Calculated properties

DFT (r2SCAN) run on Sc3RuGa3Ge2 (P-62m) finished: Bader volume averaged over Sc sites = 11.5 Å3, Bader volume averaged over Ru sites = 22.0 Å3, Bader volume averaged over Ga sites = 16.5 Å3, Bader volume averaged over Ge sites = 25.1 Å3
DFT (r2SCAN) run on Fe3Pt2 (P4/mmm) finished: Bader volume averaged over Fe sites = 10.6 Å3, Bader volume averaged over Pt sites = 17.9 Å3
DFT (r2SCAN) run on LiBaAgSiS4 (I-4) finished: Bader volume averaged over Li sites = 3.9 Å3, Bader volume averaged over Ag sites = 22.4 Å3, Bader volume averaged over Ba sites = 26.1 Å3, Bader volume averaged over Si sites = 5.6 Å3, Bader volume averaged over S sites = 30.4 Å3
DFT (r2SCAN) run on Li2Ta2Ir2GaAl (P-4m2) finished: Bader volume averaged over Li sites = 3.0 Å3, Bader volume averaged over Ta sites = 15.1 Å3, Bader volume averaged over Ir sites = 28.3 Å3, Bader volume averaged over Ga sites = 14.9 Å3, Bader volume averaged over Al sites = 7.1 Å3
DFT (r2SCAN) run on La2Co2In (Immm) finished: Bader volume averaged over La sites = 24.1 Å3, Bader volume averaged over Co sites = 19.9 Å3, Bader volume averaged over In sites = 27.7 Å3
DFT (r2SCAN) run on Ba2RhZn3Sn4 (P-4m2) finished: Bader volume averaged over Ba sites = 27.2 Å3, Bader volume averaged over Rh sites = 24.2 Å3, Bader volume averaged over Zn sites = 19.5 Å3, Bader volume averaged over Sn sites = 28.5 Å3
DFT (r2SCAN) run on SrCa2Al4 (Immm) finished: Bader volume averaged over Sr sites = 20.0 Å3, Bader volume averaged over Ca sites = 16.8 Å3, Bader volume averaged over Al sites = 34.3 Å3
r²SCAN+rVV10 run on C13H9NO3 (P-1) finished: Bader volume averaged over C sites = 10.0 Å3, Bader volume averaged over H sites = 6.0 Å3, Bader volume averaged over O sites = 17.3 Å3, Bader volume averaged over N sites = 10.7 Å3
r²SCAN+rVV10 run on SrGe2I6 (C2/m) finished: Bader volume averaged over Sr sites = 20.0 Å3, Bader volume averaged over Ge sites = 19.6 Å3, Bader volume averaged over I sites = 48.3 Å3
r²SCAN+rVV10 run on Rb3TlU2Te6 (C2/m) finished: Bader volume averaged over Rb sites = 30.4 Å3, Bader volume averaged over Tl sites = 33.0 Å3, Bader volume averaged over U sites = 23.6 Å3, Bader volume averaged over Te sites = 50.0 Å3
DFT (r2SCAN) run on Pt2InSn (P-6m2) finished: Bader volume averaged over Pt sites = 22.7 Å3, Bader volume averaged over In sites = 17.3 Å3, Bader volume averaged over Sn sites = 18.5 Å3
DFT (r2SCAN) run on Ba2Gd(CO3)2F3 (Pbcn) finished: Bader volume averaged over Ba sites = 23.7 Å3, Bader volume averaged over Gd sites = 13.6 Å3, Bader volume averaged over C sites = 3.1 Å3, Bader volume averaged over O sites = 14.2 Å3, Bader volume averaged over F sites = 14.8 Å3
r²SCAN+rVV10 run on C17H17NO4Zn (C2) finished: Bader volume averaged over N sites = 9.9 Å3, Bader volume averaged over H sites = 6.6 Å3, Bader volume averaged over Zn sites = 9.7 Å3, Bader volume averaged over C sites = 10.3 Å3, Bader volume averaged over O sites = 16.6 Å3
DFT (r2SCAN) run on Y5Sn11 (Immm) finished: Bader volume averaged over Y sites = 17.2 Å3, Bader volume averaged over Sn sites = 30.2 Å3
DFT (r2SCAN) run on La6RuAu2O (P21/c) finished: Bader volume averaged over La sites = 26.6 Å3, Bader volume averaged over Ru sites = 29.1 Å3, Bader volume averaged over Au sites = 37.3 Å3, Bader volume averaged over O sites = 14.5 Å3
DFT (r2SCAN) run on Nb4GeC2As (P-6m2) finished: Bader volume averaged over Nb sites = 12.7 Å3, Bader volume averaged over Ge sites = 20.1 Å3, Bader volume averaged over C sites = 11.9 Å3, Bader volume averaged over As sites = 20.1 Å3
r²SCAN+rVV10 run on Cs3KNp2Se6 (C2/m) finished: Bader volume averaged over Cs sites = 38.9 Å3, Bader volume averaged over K sites = 21.3 Å3, Bader volume averaged over Np sites = 21.1 Å3, Bader volume averaged over Se sites = 39.0 Å3
r²SCAN+rVV10 run on CeNBr (P4/nmm) finished: Bader volume averaged over Ce sites = 17.7 Å3, Bader volume averaged over N sites = 12.2 Å3, Bader volume averaged over Br sites = 31.8 Å3
DFT (r2SCAN) run on Gd2Ni2Al (Immm) finished: Bader volume averaged over Gd sites = 18.7 Å3, Bader volume averaged over Ni sites = 20.6 Å3, Bader volume averaged over Al sites = 16.0 Å3
DFT (r2SCAN) run on BaPtZn3 (Imma) finished: Bader volume averaged over Ba sites = 28.3 Å3, Bader volume averaged over Pt sites = 27.7 Å3, Bader volume averaged over Zn sites = 18.8 Å3
DFT (r2SCAN) run on Pr3Cu3Sb4 (I-43d) finished: Bader volume averaged over Pr sites = 20.8 Å3, Bader volume averaged over Cu sites = 16.2 Å3, Bader volume averaged over Sb sites = 31.1 Å3
r²SCAN+rVV10 run on BeSnCl4 (Pmn21) finished: Bader volume averaged over Be sites = 1.8 Å3, Bader volume averaged over Sn sites = 24.1 Å3, Bader volume averaged over Cl sites = 31.2 Å3
DFT (r2SCAN) run on Ba4YRe2O12 (R-3m) finished: Bader volume averaged over Ba sites = 22.3 Å3, Bader volume averaged over Y sites = 11.7 Å3, Bader volume averaged over Re sites = 8.9 Å3, Bader volume averaged over O sites = 13.2 Å3
r²SCAN+rVV10 run on Hg2CdGeF6 (C2/m) finished: Bader volume averaged over Hg sites = 30.6 Å3, Bader volume averaged over Cd sites = 16.2 Å3, Bader volume averaged over Ge sites = 5.4 Å3, Bader volume averaged over F sites = 13.8 Å3